Simulation summary

Task: estimate the RPBE on r2SCAN geometries result for Si on Nb's site in NbB2 (space group P6/mmm) (remark: not checked against measurements).
Answer: solution energy (against bulk Si and bulk Nb) 4.59 eV

Task: estimate the PBEsol on r2SCAN geometries result for Ag$_{\mathrm{Al}}$ in Ta$_{2}$AlC (tantalum aluminum carbide) (space group P6$_{3}$/mmc) (remark: not checked against measurements).
Answer: solution energy (against bulk Ag and bulk Al) 1.06 eV